Computed values

crystal & symmetry & case & functional & total spin magnetic moment of the cell [Bohr magnetons] & maximum spin magnetic moment on a single atom [Bohr magnetons] \\
\hline
KAs4O6Br & No. 191 & neutral native bromine interstitial, supercell of 36 atoms & LDA & 1 & 0.472 \\